| formula | symmetry | system | method | remark | result |
|---|---|---|---|---|---|
| U4Te3O4 | I4/mmm | +4.5% uniaxial strain along [001], other dimensions held | DFT (r2SCAN) | doubtful | DOS within ~0.4 eV of E$_F$ 0.917 states/eV per atom; spin polarization around the Fermi energy 99.48 % |
| ordered SnS$_{1.5}$Te$_{0.25}$Se$_{0.25}$ | No. 6 | same cell size and shape as W$_4$S$_6$TeSe | r2SCAN+rVV10 | - | DOS within ~0.4 eV of E$_F$ 0.327 states/eV per atom |
| Ti$_8$Si$_2$C$_3$N | No. 8 | - | r2SCAN+rVV10 | - | DOS within ~0.4 eV of E$_F$ 0.436 states/eV per atom |
| Sc$_2$IrNi$_2$Pt intermetallic | No. 2 | - | DFT (r2SCAN) | - | DOS within ~0.4 eV of E$_F$ 0.838 states/eV per atom; configurational energy (C2/m ordering taken as zero) 0.214 meV per atom |
| SrMgZnSi$_2$ (strontium magnesium zinc silicide) | No. 119 | - | MS2 | - | DOS within ~0.4 eV of E$_F$ 0.227 states/eV per atom |
| In$_6$N$_3$P$_2$As | No. 25 | - | r2SCAN+D4 | - | DOS within ~0.4 eV of E$_F$ 0.168 states/eV per atom |
| MnRh$_2$Ge$_4$ (manganese rhodium germanide) | No. 123 | - | optB88-vdW | - | DOS within ~0.4 eV of E$_F$ 0.603 states/eV per atom |
| AgIn$_5$ intermetallic | No. 140 | at p = 1 GPa | r2SCAN+D3(BJ) | doubtful | DOS within ~0.4 eV of E$_F$ 0.335 states/eV per atom |